trigonal ordered Sc₀.₅Ga₀.₅N (11-20) in P3m1, trigonal, 6.7-Å-thick slab by PBEsol => calculated band-gap energy 2.02 eV
tetragonal B₈AsP₃Sb₄ in I-4m2, tetragonal by HSE06@PBE => calculated band-gap energy 1.26 eV
Al3In in Pm-3m by LDA => calculated band-gap energy 0.00 eV
BiSbTe3 in P2/m, sheet, 1 layer by HSE06@PBE => calculated band-gap energy 1.21 eV
layered hexagonal aluminum nitride (10-10) in P6₃/mmc, hexagonal, 8.6-Å-thick slab by PBEsol+D3(BJ) => calculated band-gap energy 1.93 eV [experiment: bulk AlN (wurtzite, P63mc): band gap 6.2 eV (298 K)]
orthorhombic YLuB₈ in Pmc2₁, orthorhombic by PBE => calculated band-gap energy 0.00 eV
rhombohedral InCdScO₄ in R3m, rhombohedral by PBE0 => calculated band-gap energy 3.53 eV
cubic Sc₂MgN₂F₂ in F-43m, cubic by HSEsol => calculated band-gap energy 3.22 eV